| Compound | Functional | Remark | Result |
|---|---|---|---|
| single-layer MoSe2 contacted by W (111) | r²SCAN+rVV10 with HSE06 band edges | this method failed a lab check: a barrier's change between two contacts, against spectra | Schottky barrier to the conduction band 0.734 eV; Schottky barrier to the valence band 1.071 eV |
| tetragonal BaNb4O6 (001) on cubic LaN (100) | r²SCAN+rVV10 | - | minimum interfacial distance 2.22 Å; interface dipole potential 0.66 eV |
| orthorhombic IrGe (011) on trigonal SiO2 (10-10) | r²SCAN+rVV10 | - | minimum interfacial distance 1.78 Å |
| α-FeSi2 on Si (001), with Mo segregation | r²SCAN | - | interfacial energy σ 1.15 J m⁻² |
| a-SiO1.22N0.52/single-layer WS2 interface | r²SCAN | a learned potential made the glass; this method failed its lab check | density of the insulating layer 2.412 g/cm3; gate dielectric optical permittivity ε_opt 2.592 |
| bilayer with BiBrTe on top of GaSe | r²SCAN+rVV10 | - | binding energy per unit area 11.59 meV/Å^2; separation between the two sheets 3.612 Å; interface dipole energy 0.022 eV |
| Mo (110) in contact with WO3 (−101) | r²SCAN+rVV10 | - | separation between the metal and substrate slabs 1.54 Å |
| Au (001) in contact with Ni2Si (101) | r²SCAN+rVV10 | - | work of separation (WoS) 2.91 J m⁻²; adhesion energy Wad (capped at twice the metal's surface energy) 2.79 J m⁻²; θc 0 degrees; separation between the metal and substrate slabs 1.81 Å |
| Pnma TaVO5(101) on P63/mmc WSe2(0001) | r²SCAN+rVV10 | - | work of interfacial separation 0.17 J m⁻²; minimum interfacial distance 2.91 Å; interface dipole potential 1.32 eV |
| Hf2Ni on diamond (001) | r²SCAN | - | interfacial energy σ 2.67 J m⁻² |
| RhSb on AlAs(110) | r²SCAN | - | interfacial energy σ 0.55 J m⁻² |
| monoclinic CaGa4O7 (100) covered by A15 Cr3Si (111) | r²SCAN+rVV10 with HSE06 band edges | this method failed a lab check: a barrier's change between two metals on one substrate | Schottky barrier to the conduction band 0.74 eV; Schottky barrier to the valence band 3.75 eV |